We ran HSE06+D3(BJ) on Cr$_2$Te$_2$BrI in Pmm2, #25 and found that its net moment is 1.00 μB/atom. We ran HSE06 on a (101) slab of BaPbCl$_4$ in P4/mmm, #123 (16.3 Å film) and found that its computed smallest direct gap is 4.562 eV. We ran PET-MAD-S 1.6 (machine-learned potential) on ZrTiSn in P-62m, #189 and found that its volume is 21.1 Å³/atom. When a substitutional Nb impurity at the Hf site (Nb$_\text{Hf}$) in HfRhCuZn in F-43m, #216 (1 in 8) is calculated with BEEF-vdW, the density of states within about 0.4 eV of the Fermi level is 0.670 states/eV per atom. We ran r2SCAN on LaPbSbO$_6$ in P312, #149 and found that its volume is 14.9 Å³/atom. When Au$_2$Ni$_3$Sn$_2$ in R-3m, #166 is calculated with MACE-MPA-0 (machine-learned potential), the energy of formation is -0.11 eV/atom. When a substitutional B impurity at the C site (B$_\text{C}$) in GdCoC in P4$_2$/mmc, #131 (1 in 8) is calculated with r2SCAN, the density of states within about 0.4 eV of the Fermi level is 0.456 states/eV per atom, the spin polarisation near the Fermi level is -24.13 %, the net spin moment of the cell is 64.9 μB and the largest spin moment on one atom is 6.961 μB. When LiAgGa$_2$S$_4$ in I-4, #82 is calculated with r2SCAN, the mean electron mass is 0.26 m_e. We ran HSE06 on WSb$_2$S in C2/m, #12 and found that its computed band gap is 0.00 eV. When TiNbRh$_6$In$_4$ in I4/mmm, #139 is calculated with WC, the density of states within about 0.4 eV of the Fermi level is 0.737 states/eV per atom. We ran PBEsol+D3 on CsO$_2$Cl in Cmcm, #63 and found that its computed band gap is 2.32 eV. When MgCuInTe$_3$ in Cm, #8 is calculated with PBEsol, the volume is 30.7 Å³/atom. When a neutral P-on-As antisite defect (P$_\text{As}$) (site 5 of 5) in Al$_8$PAs$_5$Sb$_2$ in Pm, #6 (48-atom cell) is calculated with r²SCAN0, the computed widest gap near the Fermi level is 2.402 eV and the computed gap between filled and empty levels is 2.402 eV. We ran HSE06 on a substitutional B impurity at the C site (B$_\text{C}$) (site 6 of 6) in Sn$_2$Si$_5$C$_6$Ge in R3m, #160 (5.56% B) and found that its density of states within about 0.4 eV of the Fermi level is 0.046 states/eV per atom. When a substitutional O impurity at the N site (O$_\text{N}$) in Zr$_2$TiMo$_3$N$_6$ in P312, #149 (1 in 18) is calculated with LDA (remark: doubtful: it includes the strain energy of another functional's geometry), the substitution energy is -1.34 eV. When a neutral Au-site vacancy (V$_\text{Au}$) (site 2 of 5) in TiAu$_9$ in C2/m, #12 (30-atom cell, Au-rich) is calculated with r2SCAN, the defect formation energy is 0.52 eV.